DFT results

r²SCAN predicts that SnTi₅ (space group Cmmm) has a formation energy of -0.21 eV/atom. rMS-RPBEl predicts that InBP₂ (space group R3m) (remark: doubtful: it includes the strain energy of another functional's geometry) has a formation energy of 0.16 eV/atom. GGA-PBEsol gives HgCd₅Te₆ (space group P3m1) a formation energy of -0.34 eV/atom. SevenNet-0 (machine-learned potential) gives CuAs₃O₈ (space group C2/m) a formation energy of -1.01 eV/atom.